Task: estimate the r²SCAN result for PtGe₂ (No. 58) (-1% biaxial strain in the (001) plane).
Answer: near-Fermi-level density of states (DOS, window half-width ≈ 0.2 eV) 0.392 states/eV per atom, strain energy 2.421 meV atom⁻¹ and average in-plane stress (σxx + σyy)/2 (tensile > 0) -1.781 GPa

Task: estimate the revTPSS result for LiMgPdSn (F-43m).
Answer: near-Fermi-level density of states (DOS, window half-width ≈ 0.2 eV) 0.265 states/eV per atom and mean Fermi speed 9.894 10⁵ m/s

Q: What does HSE06 give for BiHf₂Sc₂Sb (No. 107)?
A: The near-Fermi-level density of states (DOS, window half-width ≈ 0.2 eV) is 0.714 states/eV per atom.

Q: What does HSE06 give for Si₂GeSn (No. 156) (-3% biaxial strain in the (10-10) plane, other dimensions held)?
A: The near-Fermi-level density of states (DOS, window half-width ≈ 0.2 eV) is 0.070 states/eV per atom.

Task: estimate the r²SCAN result for Sc₄As₃Se (No. 221).
Answer: near-Fermi-level density of states (DOS, window half-width ≈ 0.2 eV) 0.221 states/eV per atom

Q: What does r²SCAN give for MgCa (No. 221) (on the lattice of CaZn)?
A: The near-Fermi-level density of states (DOS, window half-width ≈ 0.2 eV) is 0.760 states/eV per atom, the mean Fermi speed is 5.808 10⁵ m/s, the direction-averaged Drude plasma frequency is 5.913 eV and the bulk resistivity × MFP, directional mean is 9.738 10⁻¹⁶ Ω m².

Task: estimate the HSE06 result for Pt₃Ru (No. 139).
Answer: near-Fermi-level density of states (DOS, window half-width ≈ 0.2 eV) 0.807 states/eV per atom and mean Fermi speed 4.869 10⁵ m/s

Q: What does PBEsol give for SnAgY₂ (No. 38)?
A: The near-Fermi-level density of states (DOS, window half-width ≈ 0.2 eV) is 0.803 states/eV per atom, the mean Fermi speed is 2.769 10⁵ m/s, the isotropic shear modulus μ (Hill approximation) is 34.04 GPa, the Hill Young's modulus EH is 87.86 GPa, the direction-averaged Drude plasma frequency is 2.673 eV and the bulk resistivity × MFP, directional mean is 24.65 10⁻¹⁶ Ω m².

Task: estimate the AM05 result for InAuPtCa (No. 160) (on the lattice of SrPtAuIn).
Answer: near-Fermi-level density of states (DOS, window half-width ≈ 0.2 eV) 0.458 states/eV per atom and mean Fermi speed 7.398 10⁵ m/s

Task: estimate the SCAN+rVV10 result for BaPtTe (I41md).
Answer: near-Fermi-level density of states (DOS, window half-width ≈ 0.2 eV) 0.050 states/eV per atom

Task: estimate the LDA result for PtCuTi (No. 194).
Answer: near-Fermi-level density of states (DOS, window half-width ≈ 0.2 eV) 0.729 states/eV per atom

Q: What does r2SCAN+SOC give for Ca2AgIn (Fm-3m)?
A: The near-Fermi-level density of states (DOS, window half-width ≈ 0.2 eV) is 0.609 states/eV per atom and the mean Fermi speed is 6.513 10⁵ m/s.